Simulation summary

[r2SCAN+D3(BJ)] orthorhombic ordered Hf0.75Ti0.25Bi in Pmmn, #59, two-dimensional crystal, 1 layer: average nearest-neighbor distance = 2.977 Å, thickness t measured between outermost atomic centres = 4.698 Å, lattice constant a = 5.221 Å, b lattice parameter = 10.40 Å